Computed values

[r2SCAN+rVV10 with HSE06 band edges] B4C(010) [Cm] covered by Nb(110) [Im-3m] (remark: this method failed a lab check: a barrier's change between two metals on one substrate): Schottky barrier to the conduction band = 2.21 eV, Schottky barrier to the valence band = 1.57 eV